Simulation summary

hexagonal silver(I) fluoride (AgF) [P6_3/mmc] was studied in r2SCAN meta-GGA, where its density equals 7.43 g/cm³, its energy above competing phases equals -17 meV/atom and its cohesive energy equals 3.02 eV/atom. As measured, AgF (Fm-3m) has a density of 7.076 g/cm³ (293 K). As measured, AgF (NaCl type, Fm-3m) has a cohesive energy of 135.5 kcal/mol.